Computed values

InPS$_{4}$ (space group I$\bar{4}$) was studied in DFT (r2SCAN), where its cohesive energy E$_{coh}$ equals 3.43 eV/atom. Within r²SCAN+rVV10, Pd$_{2}$Al (space group Pnma) is found to have a cohesive energy E$_{coh}$ of 5.04 eV/atom.